[r2SCAN+rVV10] monoclinic Cs₂Sb₄S₇ in P2₁/c: closest Sb–S contact distance = 2.38 Å, closest Cs–S contact distance = 3.46 Å
[r²SCAN] tetragonal Ti₂Ir₆B in P4/mmm: mean Ti Bader volume = 8.9 Å³, mean Ir Bader volume = 17.0 Å³, mean B Bader volume = 4.6 Å³
[r²SCAN] orthorhombic barium monosilicide in Pnma: real dielectric function ε1(633 nm) = 6.3, ε2 at 633 nm = 10
[r2SCAN+rVV10] triclinic AuPaCl₆ in P1̄: effective mass of holes in a direction inclined at 3° to [11̄0] = 1.4 m0, effective mass of holes in a direction inclined at 7° to [111] = 11 m0, effective mass of holes in a direction inclined at 25° to [011̄] = 22 m0